Simulation summary

According to r2SCAN+rVV10, orthorhombic BaMg$_2$S$_3$ (Cmcm) has a mean atomic volume of 22.7 A^3/atom.